Computed values

With r²SCAN molecular dynamics, we obtain for the recoil ejection of F from the surface of initially bare MgO(100), then modified (O replaced by 2 F: 0.7 per nm²) (kick along the outward normal to the F atom, which has 5 F-Mg bonds to the surface and lies 1.86 Å below the highest atom, 1.41 nm² cell at 0 K, one trajectory after a recoil of 15.3 eV) a restoring force F acting on the recoiling F atom at 4.37 fs of 3.95 eV/Å, a restoring force F acting on the recoiling F atom at 9.06 fs of 6.43 eV/Å, a restoring force F acting on the recoiling F atom at 13.37 fs of 4.44 eV/Å, a restoring force F acting on the recoiling F atom at 19.73 fs of 2.68 eV/Å, a restoring force F acting on the recoiling F atom at 25.43 fs of 2.35 eV/Å and a restoring force F acting on the recoiling F atom at 32.48 fs of 1.93 eV/Å.